First-principles data

LAK predicts that tantalum incorporated on the zirconium sublattice (Ta_Zr) in t-zirconia (12.5% Ta) has a computed largest spacing between adjacent energy levels near the Fermi level of 4.111 eV and a computed energy gap between occupied and unoccupied states of 0.101 eV. Measurements on undoped ZrO2 (tetragonal, P42/nmc) find a band gap of 5.8 eV.
LAK gives In3PAsSb (100) (Imm2) (8.7 Å film) a conduction band minimum below the vacuum level of 3.87 eV.
HSE06@PBE gives the (110) surface of BN (F-43m) (3.8 Å film) a VBM depth below vacuum of 7.17 eV.
r2SCAN gives a neutral Ga vacancy (4-fold site) in β-Ga2O3 (C2/m) (30-atom cell) an average outward displacement of the defect's nearest neighbors of 0.058 Å and a maximum change in position of a host atom of 0.147 Å.
PBE gives tellurium incorporated on the phosphorus sublattice (Te_P) in Na3AlP2 (Ibam) (25% Te) a computed largest spacing between adjacent energy levels near the Fermi level of 1.194 eV and a computed energy gap between occupied and unoccupied states of 0.000 eV.
PBE predicts that Cu3Al5 (Pmm2) has a cell parameter a of 3.804 Å, a lattice parameter b of 5.636 Å and a unit cell dimension c of 5.392 Å.
PBE gives platinum incorporated on the copper sublattice (Pt_Cu) in θ-CuGa2 (P4/mmm) (under -0.75% of biaxial strain in the (001) plane, 12.5% Pt) a DOS within ~0.4 eV of EF of 0.265 states/eV per atom.
PBE0@PBE gives a (100)-oriented film of YPO4 (yttrium phosphate) (about 10 Å thick, with Se for the outermost O) a conduction band minimum below the vacuum level of 1.82 eV.